r2SCAN+rVV10 run on Pbca-ZrO2 (antipolar orthorhombic polymorph), epitaxially strained to the (011) plane of the polar phase at +1% biaxial strain, in its own lowest-energy orientation finished: effective coordination number of Zr = 6.8, mean bond length of Zr = 2.159 Å, effective coordination number of O = 3.4, mean bond length of O = 2.157 Å
r2SCAN+rVV10 run on BaZrO3 perovskite with 2 In on Zr sites and 1 oxygen vacancy per 8 f.u., Pmm2 symmetry, lowest in energy of the configurations tested, relaxed at zero stress (remark: not checked against measurements; its symmetry isn't settled) finished: effective coordination number of Zr = 6, largest displacement of Zr from its ideal site = 0.03 Å, mean bond length of In = 2.097 Å, shortest bond of In = 2.032 Å, effective coordination number of In = 5, largest displacement of In from its ideal site = 0.07 Å